First-principles data

We ran r2SCAN+rVV10 on CsLa2SbS2 (space group P-3m1, trigonal) and found that its net magnetization is 0.0 μ_B/atom.

We ran the study of adsorption in HSE06+D4 (starting from r2SCAN's structures) on the (0001) facet of Mg2Mo2C (space group P-3m1, trigonal) and found that its E_ads(C) from HSE06+D4 is 3.40 eV, its E_ads(O) from HSE06+D4 is -1.68 eV and its ΔE_C* − ΔE_O* at the HSE06-D4 level is 5.08 eV.

When SnGe2O4 (space group P42/mbc, tetragonal) is calculated with r²SCAN, the mass density is 5.16 g/cc, the decomposition energy (negative if stable) is 142 meV atom⁻¹ and the E_coh per atom is 4.64 eV per atom.

When Ba3Ag(PF6)8 (space group Fmm2, orthorhombic) is calculated with r²SCAN (remark: the magnetic order is undecided), the net magnetization is 0.0 μ_B/atom.

When Lu2Si3O3N4 (space group P-421m) is calculated with r²SCAN, the E_form is -2.3 eV per atom.

When the (20-1) facet of Hf8C4N3 (space group C2/m, monoclinic) is calculated with r2SCAN+rVV10, the specific surface energy is 2.2 J/m².

We ran r²SCAN on the (001) facet of Hf6Cd4Tl2N3 (space group C2/m, monoclinic) (slab: large) and found that its O adsorption energy (r2SCAN) is 0.23 eV.

When LiAcMo6Se6S2 (space group P1, triclinic) is calculated with a fit to the RPA's screening (on r2SCAN's bands), the reciprocal screening length is 1.35 Å⁻¹.

When Cs2ZrSnTe4 (space group P2/m) is calculated with r2SCAN+rVV10, the G is 19 GPa and the Young's modulus (Y) is 46 GPa.

When the (131) facet of MgPd4 (space group Cmmm, orthorhombic) is calculated with r²SCAN, the specific surface energy is 1.5 J/m².

We ran phonons alone in r2SCAN, at 300 K on ReRh (space group Pnma, orthorhombic) and found that its electron MFP at 300 K from r²SCAN is 7.4 nm.

When Ba3PbO (space group Imma) is calculated with RPBE, the N adsorption energy (RPBE) is 0.42 eV.

When L12 Pd3Sn (space group Pm-3m) is calculated with r²SCAN, the mass density is 11.35 g/cc, the decomposition energy (negative if stable) is -41 meV atom⁻¹, the E_coh per atom is 4.39 eV per atom and the total density of states (TDOS) at EF is 0.21 per eV per atom.

We ran HSE06+D3 on Si2As4Se (space group Pnma, orthorhombic) and found that its computed Eg^dir is 0.85 eV, its computed band gap including spin-orbit coupling is 0.82 eV, its mass density is 4.41 g/cc and its decomposition energy (negative if stable) is 138 meV atom⁻¹.

We ran r²SCAN on Li2NbF6 (space group P-31m, trigonal) and found that its incompressibility is 65 GPa.

When Pd3As2Se4 (space group Pbca, orthorhombic) is calculated with PBEsol, the incompressibility is 105 GPa.